La1 Si2 Y1 Zn2 (I-4m2), without spin polarization; r2SCAN; density: 5.47 g/cm³; cohesive energy: 4.06 eV/atom; states at Fermi level: 0.509 per eV per atom
Y$_2$ScB$_4$N (R$\bar{3}$m, No. 166); r2SCAN; magnetic moment: 0.00 μB per atom